Simulation summary

When Hf3SnS8 in P2/m is calculated with WC (remark: doubtful: it includes the strain energy of another functional's geometry), the formation energy from the elements is -1.4 eV/atom.
When Y₂CoTiO₆ in Fm3̄m, no. 225 (fixed La₂CoTiO₆ cell) is calculated with HSE06 (remark: doubtful: the run may have ended in a false, metastable or unconverged electronic or spin state), the maximum local spin moment is 0.883 μB.
We ran PBEsol on Ta₂O₅ in Cmmm, no. 65 (+1.5% strain along [010], no Poisson relaxation) and found that its calculated bandgap energy is 2.1 eV. Experiment gives unstrained Ta2O5 (phase not stated) a band gap of 4.0 eV (approximate).
When PbSiO₃ in Pm3̄m, no. 221 (applied [001]–[110] shear of +6.75%) is calculated with PBEsol, the strain energy per atom is 29.71 meV/atom and the shearing stress (τ) is 13.84 GPa.